Ge(SeO3)2(010) surface in P2_1/c (outermost layer O, subsurface O, Se, O and Ge, from the bulk band edges) was studied in HSE06, where its E_vac − E_VBM equals 10.39 eV.
Interstitial nickel diffusion in β-Ga2O3 (2+ charge state, unpaired electrons: 2) was studied in RPA+ on HSE06's orbitals (remark: this method missed its lab check), where its migration barrier along [0 1 0] equals 0.55 eV.
Within r2SCAN+rVV10 with HSE06 band edges, Si_As in Sr3SnAs4 in Pnma (Wyckoff 8d, x = 0.13, y = 0.53, z = 0.96) is found to have a ZPL energy for electron capture by the 0 charge state of 0.84 eV, a relaxation energy for electron capture in charge state 0 of 0.22 eV, a mean phonon energy E_ph for capture of an electron by the 0 charge state of 22 meV, a lower bound on the HR factor for electron capture at charge 0 of 10.1, a configuration-coordinate crossing-point barrier for electron capture by the 0 charge state of 0.44 eV and a PL band maximum ħω_max for radiative capture of a CBM electron in charge state 0 of 0.62 eV.
Li_Mg in MgTi2O2(PO4)2 in P2_1/c was studied in r2SCAN with HSE06 band edges (remark: further charges may be stable), where its (0/−) charge transition level above the VBM equals 1.22 eV and its (0/−) charge transition level below the CBM equals 3.84 eV.